Q: What does LDA give for ordered Sn0.25Si0.75O2 in Cmmm?
A: The average volume per atom is 9 A^3/atom.

Task: estimate the PBEsol result for Mn3FeB4 in Pm.
Answer: B_0 292 GPa

Task: estimate the HSE06 result for PtSnS in Pca2_1.
Answer: computed band gap 1.0 eV

Q: What does PBEsol give for Ti4GeSiC2 in P-6m2?
A: The electronic density of states near the Fermi level (within about 0.2 eV) is 0.377 states/eV per atom, the Voigt–Reuss–Hill shear modulus is 124.5 GPa, the VRH Young's modulus is 301.4 GPa, the second-order elastic constant C11 is 318.6 GPa, the second-order elastic constant C12 is 82.62 GPa and the second-order elastic constant C13 is 108.0 GPa.

Q: What does BEEF-vdW give for TiTe in Pnma?
A: The E_f is -0.6 eV per atom.

Task: estimate the SevenNet-l3i5 (machine-learned potential) result for ordered Zr0.5Ti2.5Sn in I4/mmm.
Answer: Debye characteristic temperature from elastic data 218.5 K

Q: What does r2SCAN give for chalcopyrite MgSnAs2 in I-42d?
A: The second-order elastic constant C44 is 35.37 GPa, the maximum phonon frequency at Γ (simulation cell) is 290.6 cm-1, the Voigt-Reuss-Hill Poisson ratio ν_VRH is 0.297, the aggregate compressional wave velocity V_P is 4.458 km s⁻¹, the transverse wave speed c_T in a polycrystalline solid is 2.394 km s⁻¹ and the Debye characteristic temperature from elastic data is 263.3 K.

Q: What does TPSS give for Li2SnPbSe3 in Cm?
A: The E_f is -0.8 eV per atom.